Computed values

RPBE run on nickel indium tin oxide Ni8In7SnO24 (No. 146), (10-11)-oriented surface, slab: large finished: adsorption energy of atomic oxygen at the GGA-RPBE level = 2.73 eV, DFT-RPBE OOH adsorption energy = 3.56 eV, DFT-RPBE adsorption energy of atomic oxygen minus that of OOH = -0.83 eV
PBE0 run on cesium actinium fluoride Cs2AcF5 (No. 63) finished: net magnetization = 0.00 Bohr magnetons per atom
r2SCAN meta-GGA run on CuAl3O6 (R-3) finished: D_calc = 4.57 g/cc, decomposition energy (negative if stable) = 45 meV atom⁻¹, atomisation energy per atom = 5.76 eV/atom
HSE06 hybrid DFT run on sodium magnesium aluminum hydride NaMgAlH6 (No. 150) finished: calculated E_gap = 3.79 eV
r2SCAN meta-GGA run on ThB2C2 (No. 127) finished: V/N = 11.1 A^3/atom
r²SCAN+U run on MnAs2O6 (P-31m), (0001) surface finished: surface energy = 0.96 J m⁻²
r²SCAN, Reuss's bound at 300 K run on MnO2 (Pbca) finished: B_R (300 K, r2SCAN) = 208.8 GPa [lab value: MnO2 (pyrolusite, P42/mnm): bulk modulus = 260 GPa (isothermal)]
r²SCAN+U+rVV10 run on LaCuO2 (P21/m), (100) surface finished: surface energy = 0.49 J m⁻²